| Formula | Space group | Theory | Enthalpy of formation [eV atom⁻¹] |
|---|---|---|---|
| In2PdSn | P3m1 | GGA-PBE | -0.2 |